Simulation summary

DFT-r2SCAN gives KNO3 (space group C2/c) (remark: without LO-TO splitting) a highest-frequency Γ mode without LO–TO splitting of 1418 cm⁻¹.
DFT-HSE06 gives BaPbF$_{4}$ (space group R-3m) (remark: without LO-TO splitting) a highest-frequency Γ mode without LO–TO splitting of 292 cm⁻¹.
r2SCAN+rVV10 predicts that GeBrCl (space group Pnma) (remark: without LO-TO splitting) has a highest-frequency Γ mode without LO–TO splitting of 263 cm⁻¹.
r2SCAN+rVV10 gives NaAs$_{4}$O$_{6}$Cl (space group C2/m) (remark: without LO-TO splitting) a highest-frequency Γ mode without LO–TO splitting of 814 cm⁻¹.